Simulation summary

palladinite (PdO) (DFT-r2SCAN optimised crystal structure) was studied in r²SCAN + spin-orbit coupling (remark: it has a gap, or nearly one, in some functional, so may be no metal), where its mean Fermi velocity equals 2.33 ×10⁵ m/s. Within hybrid DFT (HSE06), Hf₅Si₃ (P6₃/mcm) (DFT-r2SCAN optimised crystal structure) is found to have a mean Fermi velocity of 5.25 ×10⁵ m/s. HfSiSe (P4/nmm) (DFT-r2SCAN optimised crystal structure) was studied in hybrid DFT (HSE06), where its mean Fermi velocity equals 8.99 ×10⁵ m/s. Within DFT (PBEsol), PuNi3-type Ir₃Y (DFT-r2SCAN optimised crystal structure) is found to have a mean Fermi velocity of 2.67 ×10⁵ m/s. Within hybrid DFT (HSE06), half-Heusler BiNiZr (DFT-r2SCAN optimised crystal structure) is found to have a mean Fermi velocity of 6.22 ×10⁵ m/s. Within DFT (PBEsol), Pt₂LaB₂C (I4/mmm) (DFT-r2SCAN optimised crystal structure) is found to have a mean Fermi velocity of 5.93 ×10⁵ m/s. Within DFT (r2SCAN), GaPt₃ (P4/mbm) (DFT-r2SCAN optimised crystal structure) is found to have a mean Fermi velocity of 3.93 ×10⁵ m/s. YZnAl (P63/mmc) (r2SCAN structure) was studied in DFT (PBEsol), where its mean Fermi velocity equals 5.14 ×10⁵ m/s.